crystal, space group, case, theory, remark, result
Fe₄PtPd₂Ni₃(110) surface, P4mm, slab thickness = 7.4 Å, r²SCAN, -, magnetization M 1.5 μB/atom
V6W5Mo, C2/m, "Ta substituting for W (site 2 of 3), 1 in 10", GGA-PBEsol, -, average DOS within approximately ±0.4 eV of the Fermi level 0.938 states/eV per atom
MgSn₄Te₅(112̄0) surface, R3̄m, slab thickness = 4.4 Å, HSE03, -, theoretical E_g 1.6 eV
ZrVMoGa₄, I4̄m2, -, r2SCAN-L, -, formation energy -0.4 eV atom⁻¹
CdHg₂S₃, Cmc2₁, -, GGA-PBEsol, -, bulk modulus B_0 60 GPa
Ba2MgAl3Ge4, P-4m2, "neutral Ge vacancy (site 2 of 3), 30-atom cell, from the pure elements", BLYP, doubtful: it includes the strain energy of another functional's geometry, formation enthalpy 0.2 eV
Hf₂Zr₂Al₂C₅, Cm, -, GGA-PBEsol, -, average DOS within approximately ±0.4 eV of the Fermi level 0.315 states/eV per atom
Pd₄NiCuSn₂, Pmmm, "Pt dopant on a Pd site (site 1 of 3), Pt doping level: 6.25%", HSE, -, average DOS within approximately ±0.4 eV of the Fermi level 0.295 states/eV per atom
Ni₈P, I4/mmm, -, GGA-PBEsol, -, a 7.286 Å; c lattice constant 3.482 Å; density 8.994 g cm⁻³; average distance from each atom to its closest neighbor 2.400 Å; smallest interatomic separation 2.389 Å
RuNi₂Al₃, P3̄m1, "neutral Ni vacancy, 36-site supercell", HSE, -, average DOS within approximately ±0.4 eV of the Fermi level 0.328 states/eV per atom
Ba2Cu3O5, Cmmm, -, r²SCAN, -, average DOS within approximately ±0.2 eV of the Fermi level 0.324 states/eV per atom
TiCu₂(100) surface, Cmcm, slab thickness = 15.7 Å, WC, -, average DOS within approximately ±0.4 eV of the Fermi level 0.872 states/eV per atom
Ta3Pd7Au2, I4/mmm, "neutral Au-on-Pd antisite (next to 2 Au, 6 Pd and 4 Ta), 24-atom cell, from the pure elements", BEEF-vdW, doubtful: it includes the strain energy of another functional's geometry, formation enthalpy 1.0 eV
Ti₄In₉Hg, Pm, pair arrangement: intermediate, r²SCAN, -, d_min(Hg–Hg) 4.235 Å
Sr₂FeGa₃, P6₃/mmc, "Mn dopant on a Fe site, 1 in every 6 substituted", r²SCAN, not the ground state, average DOS within approximately ±0.4 eV of the Fermi level 0.449 states/eV per atom; spin polarisation in the vicinity of the Fermi level -14.02 %; net μ_spin per cell 16.71 Bohr magnetons; highest spin moment of any atom 3.882 Bohr magnetons
In₂GaP₃, P2₁, "neutral interstitial P, 24-atom supercell, elemental reference states", rMS-RPBEl, doubtful: it includes the strain energy of another functional's geometry, formation enthalpy 3.3 eV
CaCu2As2, P4/nmm, "(100) surface, 4.1 Å film", WC, -, average DOS within approximately ±0.2 eV of the Fermi level 0.495 states/eV per atom
YMn2B2, I4/mmm, -, r²SCAN, -, magnetization M 0.7 μB/atom
Mg₂ZnGa₉, P4/mmm, "Sn dopant on a Mg site, 1 in every 4 substituted", HSE12s, -, average DOS within approximately ±0.4 eV of the Fermi level 0.316 states/eV per atom
Hf₄Bi₅Sb₃, Fmm2, -, r2SCAN+SOC, doubtful, average DOS within approximately ±0.4 eV of the Fermi level 0.339 states/eV per atom
Sb₆Se₂Te₇, Cm, "two-dimensional (2D) nanosheet, 2 ML", HSE06+D3, -, theoretical E_g 0.7 eV
Ti₅Co₄Cu(101) surface, P4/mmm, slab thickness = 11.5 Å, r²SCAN, doubtful, magnetization M 0.4 μB/atom
Zn₈Se₃Te₅, P3m1, "Cl dopant on a Te site (site 5 of 5), 1 in every 15 substituted", r2SCAN+rVV10, doubtful: it includes the strain energy of another functional's geometry, substitutional energy 0.5 eV
Ti₂NbSn, P4₂/mmc, "As dopant on a Sn site, 1 in every 8 substituted", HSE, -, average DOS within approximately ±0.4 eV of the Fermi level 0.891 states/eV per atom